First-principles data

DFT-r2SCAN run on symmetric Σ9 (221)[11̄0] tilt boundary with Ru-for-Ni substitution in NiAl (CsCl prototype), 1.35 solute atoms per nm² (remark: a lower structure may exist; the solute's site lies off the boundary plane) finished: minimum Ru-Al internuclear distance = 2.47 Å, minimum Ru-Ni internuclear distance = 2.71 Å, Bader charge on the ruthenium solute = -3.23 e, normal expansion relative to the clean grain boundary = 0.00 Å
DFT-r2SCAN run on substitutional Ru on the Al sublattice at the Σ11 (113)[11̄0] symmetric tilt boundary in L12 Al₃Sc, 0.9 solute atoms per nm² (remark: the solute's site lies off the boundary plane) finished: minimum Ru-Al internuclear distance = 2.68 Å, minimum Ru-Sc internuclear distance = 2.90 Å, Bader charge on the ruthenium solute = -2.55 e, normal expansion relative to the clean grain boundary = -0.02 Å